Zr(cyclo[CCHCHCHCH])(N(CH3)2)3 adsorbed on Al-terminated D023-ZrAl3(110) was studied in r2SCAN+rVV10//rev-vdW-DF2 (remark: the same calculation in rev-vdW-DF2 missed its lab check), where its formation energy referenced to solid Zr and gas-phase CH4, NH3 and H2 equals 8.43 eV.
Within r2SCAN, an O vacancy holding one H (charge 0; as H on metal; the missing O was bonded to 2 Ga and 1 Zn; nearest metals Ga at 1.8 Å, Ga at 1.9 Å, Zn at 3.3 Å, Ga at 3.3 Å and Ga at 3.3 Å) in amorphous GaZnO_x (Ga/Zn = 2/1) (remark: not checked against measurements; a learned potential made the glass; the structure isn't a minimum in HSE06; it may ionize in a larger cell; this form is never the stable one in HSE06) is found to have a square root of the second central moment of the full EPR spectrum due to In, Ga and H hyperfine interactions of 126.1 mT, a root-mean-square width of the entire electron spin resonance spectrum arising from indium, gallium and hydrogen hyperfine interactions (neglecting the nucleus that broadens it most) of 3.0 mT and a spin participation ratio (as a fraction of a cell of about 170 atoms) of 0.026.
Vanadium at the Hf position in monoclinic hafnium oxide (space group P21/c, no. 14) (charge 0, spin 1/2, about C1 symmetry, nucleus: O with 1 V at 1.88 Å and 2 Hf at 2.10 to 2.17 Å, 1.88 Å from the atom with the most spin) was studied in r2SCAN on HSE06 geometries (remark: in a test radical the isotropic part was over 25% off the all-electron value), where its isotropic ¹⁷O HFCC equals 5.67 MHz and its ¹⁷O anisotropic HFCC A_aniso (A∥ = A_iso + 2A_aniso) equals -4.91 MHz.
B3-type AlN with cation-site occupancies of 4.17% In and 4.17% La (unstressed, disorder represented by a single Al44In2La2N48 quasirandom cell) was studied in PBEsol (remark: not checked against measurements), where its a-axis lattice parameter equals 4.448 Å.
hexagonal SiC (4H, P6₃mc) containing 7.6×10²⁰ Cd atoms/cm³ in place of 1.56% of the C atoms (dopants: neutral and periodic, site: hexagonal, neighbors: 4 Si, lattice: undoped r2SCAN, site symmetry: 3m, SOC: off) was studied in LAK on r2SCAN geometries (remark: not checked against measurements), where its doping-induced shift of the lowest level of the split conduction band edge (minority spin) equals -0.045 eV, its minority-spin spectral weight of the lowest CBM sublevel equals 18 %, its change in energy with doping of the next-to-lowest level split from the bottom of the conduction band, for minority spin equals 0.081 eV and its spectral weight of the second-lowest minority-spin level derived from the conduction-band edge equals 71 %.
Within HSE06 on r2SCAN+rVV10 geometries, tetragonal P42/nmc ZrO2 with Ti substituting 12.5% of the cations (epitaxially strained to the (111) plane of the polar phase at 0% biaxial strain, in its own lowest-energy orientation, single Zr28Ti4O64 SQS) (remark: the same calculation in r2SCAN+rVV10 missed its lab check) is found to have a relative energy with respect to the ferroelectric Pca2_1 film of 4.1 meV per formula unit.
Within r2SCAN-D4//ωB97X-D3(BJ), the product complex of the gas-phase abstraction Ni(tmeda)Cl2 + F → Ni(CH3N(CH3)CH2CHN(CH3)CH3)Cl2 + HF (doublet; tmeda: tetramethylethylenediamine) (remark: not checked against measurements; spin-contaminated) is found to have a H − H(separated reactants) at 298 K of -279.1 kJ mol⁻¹.
An H atom (of a hydroxyl; nearest O at 0.981 and 1.82 Å; its O has Zn at 2.02 Å (which has 5 O), In at 2.17 Å (6 O), Zn at 2.18 Å (5 O)) at interstitial H (charge +1; as a hydroxyl; nearest metals Zn at 2.4 Å, Ga at 2.4 Å, In at 2.4 Å, Zn at 2.6 Å and In at 2.7 Å) in amorphous In-Ga-Zn-O (In:Ga:Zn = 2:1:3) was studied in LAK on r2SCAN geometries (remark: such values missed their lab check, which had only other elements; a learned potential made the glass; includes a lasting rearrangement of the glass), where its quadrupolar coupling C_Q(²H) equals 0.240 MHz and its EFG tensor asymmetry equals 0.08.
Within r2SCAN, an O atom (bonded to 2 In and 1 Ga; to 2 In and 2 Ga without the defect; 3.78 Å from the defect) at an O vacancy holding one H (charge -1; as H on metal; the missing O was bonded to 1 In, 2 Ga and 1 Zn; nearest metals Ga at 1.8 Å, Ga at 2.2 Å, In at 2.5 Å, Ga at 3.0 Å and Zn at 3.2 Å) in amorphous In-Ga-Zn-O (In:Ga:Zn = 3:2:1) (remark: not checked against measurements; a learned potential made the glass; it may ionize in a larger cell; metals trap two of the electrons, and in HSE06 such forms are almost never as stable as charge +1; includes a lasting rearrangement of the glass; without the cell's charged background, about 0.2 eV higher per unit of positive charge; with the core hole its sign may differ) is found to have an initial-state O 1s core-level binding energy shift relative to the O average in the defect-free film of 0.01 eV and a change in the atom's initial-state O 1s binding energy on introducing the defect of -0.11 eV.
Within HSE06 on r2SCAN geometries, a single interstitial Sb atom in a-SiBCN:H with 8% H (charge state 0, averaged over the lowest-energy site in each cell) (remark: not checked against measurements; the glass is a bond-switching model; the guest binds to a flaw of the glass in some cells; the glass settled further in some cells; an electronic state is unsure) is found to have a dissolution energy with respect to a free Sb atom of -1.25 eV.
a slab model of the monoclinic ZrO2 (010) surface (P21/c, free-standing, 6 cation layers) (+3% in-plane biaxial strain, unpassivated) was studied in r2SCAN+rVV10 (remark: this method missed its lab check), where its percentage change from bulk in the separation of cation layers 1 and 2 (labelled from the surface inwards, mean of upper and lower faces) equals -7.6 %, its percentage change from bulk in the separation of cation layers 2 and 3 (labelled from the surface inwards, mean of upper and lower faces) equals 2.7 % and its percentage change from bulk in the separation of cation layers 3 and 4 (labelled from the surface inwards, mean of upper and lower faces) equals -0.4 %.
MoBr4* on H-precovered Mo(110), 10.7 H nm⁻² (surface cell area 1.12 nm²) was studied in rev-vdW-DF2 (remark: this method missed its lab check on clean surfaces; it may split as it lands), where its ΔE_ads (negative for stable adsorption) equals -5.01 eV.
a nitrogen dangling bond with three Ga neighbours plus an added F atom, near the interface of Si3N4 grown on the polar faces of GaN (distance from interface 2 1.0 Å, within GaN, (000-1) N-face in contact with Si3N4) was studied in HSE06 (remark: one site in one model; the passivant doesn't stay bonded at the defect; the defect moves or rebonds away from this site; its depth differs with its charge), where its total spin moment in charge state -2 equals 0.00 μB, its d_min of the F atom (bond to Si, q = -2) equals 1.662 Å and its IAO charge of the F atom, charge state -2 equals -0.56 e.
interstitial Mg in amorphous Ru80P20 (relaxed from the largest voids, site-averaged) was studied in RPBE on r2SCAN geometries (remark: the same calculation in r2SCAN missed its lab check; a learned potential made the glass; other atoms move most in some hops; some hops end in hardly any well; single hops understate the barrier to diffusion), where its Em of the easiest single hop equals 1.22 eV.
The ligand transfer Cl* + H(Me2amd) → Me2amd* + HCl (Me2amd = N,N'-dimethylacetamidinate), which hands Me2amd to a top Co atom (originally bonded to 5 Cl) on CoCl2 (10-14) surface (1.49 nm² surface cell) was studied in HSE06-D3(BJ)//r2SCAN+rVV10 (remark: not checked against measurements; the product has a lower form), where its energy change of reaction, separated reactants to products after desorption equals 0.91 eV and its reaction energy of the product desorption step equals 0.51 eV.
The Se_O defect in α-molybdenum trioxide (Wyckoff position 4c, coordinated by 1 Mo at an average distance of 1.67 Å, most favourable growth conditions, Δμ_Se = 0 eV and Δμ_O = -1.59 eV relative to the elemental phases) was studied in r2SCAN+rVV10 with HSE06 band edges (remark: a lower state may be missing; not checked against measurements), where its ΔEf(q = 0) with the Fermi energy at the VBM equals 1.75 eV.
Within r2SCAN+rVV10, the etch step (*Si)2(*SiH)Si(NH2) + HCl(g) → (*Si)2SiCl(NH2) + *SiH2 (HCl breaking the Si-Si dimer bond) on dimerized Si(100)-(2×1) with one NH2 at the same end of every dimer in the row and one H at the opposite end (1.18 nm² surface cell) (remark: not checked against measurements; a proton is already shared or passed in the adsorbed state) is found to have an energy change on adsorption of the intact reactant (negative if bound) of -0.94 eV.
Ti solute in nickel disilicide (NiSi2) (space group Fm-3m, no. 225) (element-rich limits at μi = μi(pure element) or where a vacancy formation energy reaches zero, other compounds neglected) was studied in PBEsol on r2SCAN geometries (remark: not checked against measurements; this route is in doubt), where its activation energy for interstitial diffusion at equilibrium under Ni-rich conditions, referenced to the most stable site equals 5.20 eV and its activation energy for interstitial diffusion at equilibrium under Si-rich conditions, referenced to the most stable site equals 4.85 eV.
Within r2SCAN on r2SCAN+rVV10 geometries, an N atom (in C10H31N5Ta, which has no bond to the surface; bonded to H, 2 C and Ta; donating an H bond to O) of reacted Ta(NMe2)5 (turned into C10H31N5Ta (with H from the slab, with no bond to the surface)) on β-Si3N4(0001) surface with 6.0 OH and 6.0 NH groups per nm² (adsorbed at an areal density of 0.67/nm²) (remark: the surface is metastable, as it has a lower form; other products may be lower) is found to have a Q_Bader of N (ground state) of -1.26 e, a Bader charge on core-ionised N, counting the hole's positive charge of -1.23 e and a Bader electrons gained by the adsorbate upon core-hole creation (overestimates the charge transfer) of 0.10.
Within r2SCAN+rVV10, the reaction Si-O + H2 → Si-H + H-O of one molecule with one Si-O bond in amorphous Zn2SiO4 (at one 1.61 Å bond picked as typical, with the attacked Si bonded to 4 O, and the leaving O to 1 Si and 2 Zn at angles of 118° and 148° to the bond) (remark: this method missed its lab check on reaction energies; a learned potential made the glass; the search is unsure in glasses with a metal; reducing the cations instead may be far more favourable; the attacked bond doesn't fully break) is found to have a ΔE_rxn (vs. free molecule + empty glass, negative = favourable) of 1.17 eV.
Within BEEF-vdW on rescaled rev-vdW-DF2 geometries, the atomic S adsorbate on the Al-terminated NiAl (100) facet (S coverage 1.5 atoms/nm², lowest-energy site) (remark: the same calculation in rev-vdW-DF2 missed its lab check on pure metals; the clean slab may be magnetic) is found to have an adsorption energy Ead of sulfur with μ_S = E(H2S) − E(H2) (gas-phase molecules, Ead < 0 exothermic) of -2.18 eV.
a shorted capacitor of tetragonal (P4mm) KNbO3 (001) between Au(001) electrodes (16 cation planes thick, ending in NbO2 below and KO above, fcc Au strained to fit the film, abrupt single-domain model, polarized toward the top interface, reached by spontaneous reversal from the opposite polarity, planes counted from the interface that the polarization points away from) was studied in r2SCAN+rVV10 (remark: not checked against measurements), where its average Bader charge of the cations in cation plane 1 equals 2.76 e, its average Bader charge of the cations in cation plane 2 equals 0.84 e, its average Bader charge of the cations in cation plane 3 equals 2.84 e, its average Bader charge of the cations in cation plane 4 equals 0.84 e, its average Bader charge of the cations in cation plane 5 equals 2.84 e and its average Bader charge of the cations in cation plane 6 equals 0.84 e.
Within r2SCAN+rVV10, initially adsorbate-free monoclinic WO3(001) after uptake of 2.8 HCl per nm² (1.08 nm² surface cell) is found to have a mean Bader charge before modification of surface W bonded to 1 Cl of the added atoms of 3.12 e, a final-state mean Bader charge of surface tungsten bonded to 1 added Cl of 3.10 e, a mean d(W–O) of intact back bonds, pre-modification, surface W receiving 1 added Cl of 1.903 Å and a post-modification average W–O back-bond distance (unbroken bonds) at surface W sites with 1 added Cl of 1.901 Å.
Within LAK on r2SCAN geometries, a Zn atom (neighbours O at 1.88 and 1.89 Å; H at 1.56 Å; nearest metal Zn at 2.93 Å; 1.56 Å from the defect) at an O vacancy with one H 2.5 Å away (charge 0; as H on metal; the missing O was bonded to 1 Ga and 2 Zn; the metals nearest to the vacant site are Ga at 1.7 Å, Zn at 1.8 Å, Zn at 2.2 Å, Ga at 3.5 Å and Zn at 3.6 Å) in amorphous InGaZnO4 of low density (5.24 g/cm³) (remark: a learned potential made the glass; this form is never the stable one in HSE06) is found to have a s-projected atomic spin population (PAW sphere) of -0.003 electrons, a spin-up minus spin-down p occupancy of the atom's PAW sphere of 0.004 electrons and a d contribution to the atomic spin moment inside the PAW sphere of 0.010 electrons.